Calculated properties

| formula | symmetry | system | theory | result |
|---|---|---|---|---|
| tetragonal ordered Ge0.25Si0.75 | P-4m2 | - | DFT (PBEsol) | elastic constant C33 146.6 GPa; elastic constant C44 71.36 GPa; Poisson's ratio (Hill average) 0.224; Vickers hardness (empirical estimate) 8.941 GPa; longitudinal speed of sound in a polycrystal 7.260 km/s; transverse speed of sound in a polycrystal 4.329 km/s |
| trigonal B3As2Bi | P3m1 | lattice parameters set to B3As2Sb values | DFT (PBEsol) | mean distance to the nearest neighbour 2.066 Å; mean distance from the Bi site to its 4 nearest neighbours 2.241 Å |